Crystal	Functional	Remark	Zr-C distance in the transition state (breaking bond) [Å]	Magnitude of the transition state's imaginary frequency (rigid slab) [cm-1]	Net Bader charge on the adsorbate in the transition state [e]	Zero-point correction to the forward barrier [eV]
reaction ZrCp2* → Zr(Cp)* + (Cp)* on Si-terminated ZrSi2(021) (axes c < a < b)	rev-vdW-DF2	DFT didn't follow the whole path	3.54	73	0.33	-0.07